DFT results

CuBa2O2Cl in R-3m, rhombohedral
functional: r²SCAN
energy of formation: -2.36 eV/atom

delafossite CuSmO2, mobile electrons
functional: HSE
Seebeck coefficient at 300 K (doping 1e+18 per cm³): -545 μV/K
Seebeck coefficient at 300 K (doping 1e+19 per cm³): -348 μV/K
Seebeck coefficient at 300 K (doping 1e+20 per cm³): -163 μV/K
Seebeck coefficient at 300 K (doping 1e+21 per cm³): -45 μV/K

SnMgBaTe3 in P21/m, monoclinic
functional: r2SCAN+rVV10 and r2SCAN
strongest infrared line: 87 cm-1
strongest infrared line's intensity: 206 km/mol
total infrared intensity: 1435 km/mol
highest polar longitudinal frequency: 293 cm-1

TaSrO3 in P4/mbm, tetragonal
functional: r²SCAN
highest mode slope: 6.0 cm-1/GPa
highest mode Gruneisen parameter: 1.58
least Gruneisen parameter of modes from 50 cm-1: 0.0
bulk modulus: 186 GPa